Calculated properties

* RhIr6Ti (space group #225): MS-B86bl energy of formation -0.38 eV per atom
* LiMgN (space group #131): HSE (remark: doubtful: it includes the strain energy of another functional's geometry) energy of formation -0.54 eV per atom